Computed values

| formula | space group | theory | formation energy from the elements [eV/atom] |
|---|---|---|---|
| CaBiS<sub>2</sub>Br | C2/m, no. 12 | r²SCAN | -1.46 |
| TaNb2Al | P4/mmm | PET-OMAD-S (machine-learned potential) | -0.13 |
| ordered In<sub>0.5</sub>Ga<sub>0.25</sub>Al<sub>0.25</sub>Sb<sub>0.75</sub>As<sub>0.25</sub> | P1, no. 1 | HSE06 | -0.28 |
| Ag2CdGeS2Se2 | Fmm2 | BEEF-vdW | -0.34 |